Formula; Space group; System; Method; Remark; Result
cubic ruthenium aluminide; Pm3̄m, #221; freestanding 1.48-nm-thick (110)-oriented thin film, d = 7 ML, current parallel to [11̄0], T = 300 K; r2SCAN; "not checked against measurements; magnetic here, unlike the bulk, perhaps spuriously; functionals differ widely on its moments"; "ballistic conductance per unit width 16.7 G₀/nm; ballistic electrical conductance divided by cross-section area 0.878 ×10¹⁵ S/m²; (G_bal/A)/(G_bal/A)_bulk 0.645; conductivity relative to bulk at the same constant relaxation time 0.539; majority-spin fraction of the ballistic conductance 48 %"
cubic nickel disilicide; Fm3̄m, #225; freestanding 0.62-nm-thick (111)-oriented thin film, conduction along [12̄1] at 300 K, slab of 6 atomic layers cleaved to leave Si 0.78 Å above the underlying Ni plane on each face, ordered array of 8 N adatoms per nm² on the upper face; PBEsol on rescaled r2SCAN geometries; not checked against measurements; "ballistic conductance per unit width 4.44 G₀/nm; ballistic electrical conductance divided by cross-section area 0.553 ×10¹⁵ S/m²; (G_bal/A)/(G_bal/A)_bulk 0.909; conductivity relative to bulk at the same constant relaxation time 0.707"